Q: What does PBE give for diamond-cubic Ge (Fd-3m)?
A: The Vickers hardness (empirical estimate) is 6.646 GPa, the longitudinal speed of sound in a polycrystal is 4.849 km/s, the transverse speed of sound in a polycrystal is 2.964 km/s and the elastic Debye temperature is 337.4 K.
Experimentally, it has a microindentation hardness of 7.8 GPa, a longitudinal speed of sound of 5.4 km/s, a transverse speed of sound of 3.18 km/s (298 K, quasi-isotropic) and a Debye temperature of 375 K (0 K, from elastic constants).

Q: What does PBE give for zinc-blende GaSb (F-43m)?
A: The Vickers hardness (empirical estimate) is 4.266 GPa, the longitudinal speed of sound in a polycrystal is 3.948 km/s, the transverse speed of sound in a polycrystal is 2.311 km/s and the elastic Debye temperature is 245.4 K.
Experimentally, GaSb (F-43m) has a Knoop hardness of 4.41 GPa (300 K), a longitudinal speed of sound of 4.26 km/s (298 K), a transverse speed of sound of 2.52 km/s and a Debye temperature of 266 K (zincblende, 300 K).